First-principles data

With PET-OMat-S (machine-learned potential), we obtain for Cd7Sn3 (C2/m) (remark: without LO-TO splitting) a highest-frequency Γ mode without LO–TO splitting of 103 cm^-1.

With r²SCAN, we obtain for orthorhombic Ag2CuAl3 (Cmmm, no. 65) (lattice parameters set to Ru2CuAl3 values) (remark: without LO-TO splitting) a highest-frequency Γ mode without LO–TO splitting of 374 cm^-1.

Calculations on tetragonal CrFe2ZnN (P4/mmm, no. 123) with r²SCAN (remark: without LO-TO splitting) yield a highest-frequency Γ mode without LO–TO splitting of 670 cm^-1.

With r²SCAN, we obtain for Hg4ZnS5 (R3m) (remark: without LO-TO splitting) a highest-frequency Γ mode without LO–TO splitting of 319 cm^-1.

With PBEsol, we obtain for orthorhombic Al3Ni2 (Immm, no. 71) (+1% (100) biaxial strain) (remark: without LO-TO splitting) a highest-frequency Γ mode without LO–TO splitting of 352 cm^-1.

Calculations on rhombohedral Zn5S2SeTe2 (R3m, no. 160) (+1.5% axial strain along [1-100] at fixed cross-section) with Stillinger-Weber (force field) (remark: without LO-TO splitting) yield a highest-frequency Γ mode without LO–TO splitting of 432 cm^-1.

Calculations on hexagonal HgPbSSe (P63mc, no. 186) with PBEsol (remark: without LO-TO splitting) yield a highest-frequency Γ mode without LO–TO splitting of 199 cm^-1.

Calculations on rhombohedral CsSnP (R3m, no. 160) with PBEsol (remark: without LO-TO splitting) yield a highest-frequency Γ mode without LO–TO splitting of 286 cm^-1.

With LDA, we obtain for tetragonal AgCuTlInS4 (I-4, no. 82) (remark: without LO-TO splitting) a highest-frequency Γ mode without LO–TO splitting of 325 cm^-1.

With r²SCAN, we obtain for monoclinic Sc4TiO8 (C2/m, no. 12) (-0.75% (010) biaxial strain) (remark: without LO-TO splitting) a highest-frequency Γ mode without LO–TO splitting of 720 cm^-1.

With PET-OMat-S (machine-learned potential), we obtain for cubic Ir2CuPt (Fm-3m, no. 225) (remark: without LO-TO splitting) a highest-frequency Γ mode without LO–TO splitting of 185 cm^-1.

With PET-OMAD-S (machine-learned potential), we obtain for tetragonal TiSi (P4/mmm, no. 123) (lattice parameters set to TiAl values) (remark: without LO-TO splitting) a highest-frequency Γ mode without LO–TO splitting of 252 cm^-1.

With PBEsol, we obtain for orthorhombic TiNb5 (Cmmm, no. 65) (at 2.5 gigapascals) (remark: without LO-TO splitting) a highest-frequency Γ mode without LO–TO splitting of 227 cm^-1.

Calculations on rhombohedral Na3HgF6 (R3, no. 146) with BLYP (remark: without LO-TO splitting) yield a highest-frequency Γ mode without LO–TO splitting of 378 cm^-1.

Calculations on tetragonal Nb2Mn (I4/mmm, no. 139) with HSE06 (remark: without LO-TO splitting) yield a highest-frequency Γ mode without LO–TO splitting of 289 cm^-1.

Calculations on tetragonal CaZr2Co2 (I4/mmm, no. 139) with HISS (remark: without LO-TO splitting) yield a highest-frequency Γ mode without LO–TO splitting of 260 cm^-1.